Calculated properties

•N≡Ga3 dangling bond with the N replaced by S, near the interface of Si3N4 on polar-face GaN, N-face GaN(000-1)/Si3N4, interface no. 2, 1.0 Å on the GaN side / HSE06 (remark: one site in one model; the defect moves or rebonds away from this site; not checked against measurements) / passivation reaction energy (negative if exothermic) exchanging atoms with orthorhombic S8 and N2 molecules (Fermi level at mid-gap of GaN) -0.57 eV